compound & symmetry & system & theory & remark & result \\
\hline
C6H2F4O2 & P21/c & +2% biaxial strain in the (010) plane & rVV10 & - & calculated direct band gap 2.697 eV \\
In4AlP4As & R3m & +2% biaxial strain in the (11-20) plane & HSE & - & calculated direct band gap 0.995 eV; strain energy per atom 8.693 meV atom⁻¹; ⟨σ∥⟩ (tension positive) 2.743 GPa \\
SnGeBi₄Te₈ & Cm, No. 8 & under uniaxial strain of -1.5% in the [010] direction & HSE06@PBE & doubtful: the k-points may have missed a band edge, or a crossing of bands & calculated direct band gap 0.254 eV \\
Al₂STe₂ & Imm2, No. 44 & - & HSEsol & - & calculated direct band gap 3.344 eV; harmonic mean of the directional hole effective masses 0.553 m0 \\
Zr₃HfS₃Se₅ & Cm, No. 8 & - & HSE06+D3 & - & calculated direct band gap 1.229 eV \\
Pb₆STe₅ & C2/m, No. 12 & (010) plane strained biaxially by +2%, remaining dimensions unchanged & HSE & - & calculated direct band gap 1.226 eV \\
Zn₃Cd₃S₄Se₂ & C2/m, No. 12 & - & r²SCAN & - & calculated direct band gap 0.685 eV \\
RhNaCs₂F₆ & Fm-3m, No. 225 & - & HSE & - & calculated direct band gap 4.441 eV; optical transition energy (median) 14.86 eV \\
strontium aluminum niobate & Fm-3m, No. 225 & biaxial ε∥ = +2.25%, (111) plane & r2SCAN+rVV10 & - & calculated direct band gap 3.288 eV \\
NaScS2 & R-3m & -1.5% uniaxial strain along [11-20] & GW (G₀W₀@HSE06) & - & calculated direct band gap 4.651 eV \\
C₄Br₆ & C2/m, No. 12 & - & HSE06+D3(BJ) & - & calculated direct band gap 4.536 eV; harmonic mean of the directional hole effective masses 1.530 m0 \\
SnCoCuS₄ & Imma, No. 74 & - & AM05 & - & calculated direct band gap 0.571 eV \\
Pt₂ZrSSe₅ & Cm, No. 8 & - & HSE06+D3 & - & calculated direct band gap 1.503 eV \\
SnCd4S3Se2 & R3m & - & PBE0 & - & calculated direct band gap 2.119 eV \\
Ag2HfSO6 & Fm-3m & at 10 GPa & HSE & - & calculated direct band gap 4.633 eV; harmonic mean of the directional hole effective masses 2.523 m0 \\
C₃H₉Br₂IS & C2/c, No. 15 & - & r²SCAN & - & calculated direct band gap 2.616 eV \\